tetragonal strontium copper nitride (SrCuN) [P4$_2$/mmc], temperature: 300, doping: 20
functional: a constant relaxation time in r2SCAN with spin-orbit coupling
Seebeck coefficient at 300 K and an electron concentration of 10²⁰ cm⁻³ in the constant relaxation time approximation: -35 μV/K
Seebeck coefficient at 300 K and a hole concentration of 10²⁰ cm⁻³ in the constant relaxation time approximation: 96 μV/K